stishovite (silica), -3% [100] uniaxial strain, lateral dimensions fixed / HSE06+BSE / BSE refractive index at 589 nm 1.843 [lab value: unstrained SiO2 (stishovite, P42/mnm): refractive index 1.8 (at 589 nm, mineral, anisotropic)]
sodium gallium aluminum oxide Na2GaAlO4 (I-4) / HSE06+BSE / BSE refractive index at 589 nm 1.784
RbTaO3 (Pm-3m) / HSE06+BSE / BSE refractive index at 589 nm 2.453
francium barium strontium fluoride Fr2BaSrF6 (Fm-3m) / HSE06+BSE / BSE refractive index at 589 nm 1.570